Simulation summary

* tetragonal Sr2HfTiO6 (P4/mmm, No. 123), -1.5% uniaxial strain parallel to [100]: GGA-PBE hole effective mass mh* harmonically averaged over directions 1.218 m₀